Compound & Symmetry & System & Method & Remark & E_form [eV per atom] & expt. \\
\hline
MgLa4Ag2Zn & #166 & - & PET-OMat-S (machine-learned potential) & - & -0.2 & - \\
LiLuS2 & #166 & - & PET-OMat-S (machine-learned potential) & - & -1.9 & - \\
Re3S4Te2 & #156 & - & r²SCAN+rVV10 & doubtful: it includes the strain energy of another functional's geometry & -0.2 & - \\
C12Cl8N4S2 & #12 & - & SevenNet-l3i5 (machine-learned potential) & doubtful: it includes the strain energy of another functional's geometry & 0.2 & - \\
TiNb3Co7Ni & #160 & - & DFT-PBEsol & - & -0.2 & - \\
Lu6IrTeSe & #190 & - & DFT (r2SCAN) & - & -0.9 & - \\
Ti4GeC2P & #187 & - & DFT-PBEsol & - & -1.0 & - \\
Ru2PtPdNi4 & #25 & - & DFT (LDA) & doubtful: it includes the strain energy of another functional's geometry & 0.2 & - \\
strontium nitride iodide (Sr2NI) & #166 & - & DFT (r2SCAN) & - & -1.4 & - \\
wurtzite InN & P63mc & - & r²SCAN+D3(BJ) & - & -0.1 & formation enthalpy = -4.2 kcal/mol (298 K) \\
BaCaO2 & #123 & - & DFT-PBEsol & - & -2.6 & - \\
IrCo3 & P-6m2 & - & MACE-MPA-0 (machine-learned potential) & not the ground state & 0.1 & - \\
Sr3PbCu2O6 & #2 & P-1 ordering, 44% unlike pairs & DFT (r2SCAN) & - & -2.0 & - \\
Hf3ZrO8 & #115 & - & DFT-PBEsol & - & -3.5 & - \\
Sc4InC2Pb & #187 & - & r²SCAN-L & - & -0.7 & - \\
TaPtSi & P-62m & - & LAK & - & -0.7 & - \\